{"compound": "ReSnS2Se2", "space_group": "P-3m1", "method": "rVV10", "magnetization M [μB per atom]": 0.15}
{"compound": "MnRh5", "space_group": "Cmmm", "method": "LDA", "magnetization M [μB per atom]": 0.34}
{"compound": "CaInVF6", "space_group": "P312", "method": "LDA+U", "magnetization M [μB per atom]": 0.22}
{"compound": "Mn2V3AlS8", "space_group": "R-3m", "method": "HSE06", "magnetization M [μB per atom]": 0.29}
{"compound": "MnFe2Al3", "space_group": "Cmmm", "system": "at 6 gigapascals", "method": "LDA", "magnetization M [μB per atom]": 0.48}
{"compound": "Fe3O4", "space_group": "Cmcm", "system": "at 10 GPa", "lab value": "Fe3O4 (inverse spinel, Fd-3m) at ambient pressure: saturation moment per atom 0.57 μB (0 K, rounded value)", "method": "r2SCAN", "remark": "not the ground state", "magnetization M [μB per atom]": 2.00}
{"compound": "HfFe2Pd9", "space_group": "P4/mmm", "method": "mTASK", "magnetization M [μB per atom]": 0.77}
{"compound": "YLuCr2O8", "space_group": "I-4m2", "system": "spin-polarized, FM", "method": "SCAN", "magnetization M [μB per atom]": 0.17}
{"compound": "PuCl3", "system": "sheet", "method": "PBEsol+SOC", "magnetization M [μB per atom]": 1.17}
{"compound": "Mn2Pd4SiGe", "space_group": "Amm2", "system": "AFM stacking of FM (010) layers", "method": "PBEsol", "magnetization M [μB per atom]": 0.00}
{"compound": "MgCrF5", "space_group": "C2/c", "system": "constrained to the MnCrF5 lattice", "method": "r2SCAN", "magnetization M [μB per atom]": 0.43}
{"compound": "Rb2FeSe2", "space_group": "Ibam", "method": "r2SCAN", "magnetization M [μB per atom]": 0.80}
{"compound": "Ti2NbMoSe8", "space_group": "Cm", "method": "r2SCAN", "magnetization M [μB per atom]": 0.09}
{"compound": "MoMnFeZn", "space_group": "F-43m", "system": "on the lattice of MoMnFeAl", "method": "WC", "magnetization M [μB per atom]": 0.23}
{"compound": "CaCoS2O8", "space_group": "C2/m", "system": "+0.5% strain applied along the [100] axis", "method": "PBEsol", "magnetization M [μB per atom]": 0.25}
{"compound": "CrCo2Ge", "space_group": "P4/mmm", "system": "at 2 gigapascals", "method": "PBEsol", "magnetization M [μB per atom]": 1.00}
{"compound": "VMnAl2", "space_group": "P4/mmm", "system": "+3% equibiaxial strain in (001), other strain components zero", "method": "PBEsol", "magnetization M [μB per atom]": 0.57}
{"compound": "ZrMn6GaPb5", "space_group": "P-6m2", "system": "constrained to the ZrMn6GaGe5 lattice", "method": "r2SCAN", "magnetization M [μB per atom]": 0.93}
{"compound": "ScIrCoGe", "space_group": "F-43m", "system": "at 15 GPa", "method": "SCAN+rVV10", "magnetization M [μB per atom]": 0.25}
{"compound": "HfVPb3S10", "space_group": "P3m1", "method": "rev-vdW-DF2", "magnetization M [μB per atom]": 0.00}
{"compound": "Ca3Ni2O6", "space_group": "R-3c", "method": "r2SCAN", "magnetization M [μB per atom]": 0.18}
{"compound": "wurtzite MnS", "system": "at 1 gigapascals", "method": "r2SCAN", "remark": "not the ground state", "magnetization M [μB per atom]": 2.50}
{"compound": "Fe2Ni9Pb", "space_group": "P4/mmm", "system": "constrained to the Fe2Ni9Ge lattice", "method": "WC", "magnetization M [μB per atom]": 0.82}
{"compound": "HfCr2AlC2", "space_group": "P63/mmc", "method": "AM05", "magnetization M [μB per atom]": 0.46}